DFT results

| Crystal | Method | Remark | Result |
|---|---|---|---|
| a single Mo adatom at an A step (with a square microfacet) of Zr(0001) | RPBE | the same calculation in r2SCAN+rVV10 missed its lab check on barriers; the program warned about an electronic state; the slab's magnetism may be an artefact | downhill hopping barrier across the step, from the upper edge 0.082 eV |
| Al/Al(111), single adatom at a B-type step with alternating Al and Ni edge atoms | RPBE | the same calculation in r2SCAN+rVV10 missed its lab check on barriers; the adatom is metastable, as it's lower once it enters or rearranges the surface; probably depends on the cell's size; the clean slab's structure differs between functionals; the added element's arrangement is assumed | downhill hopping barrier across the step, from the upper edge 0.157 eV; Ea for step descent by exchange (initial state at the upper step edge) 0.157 eV |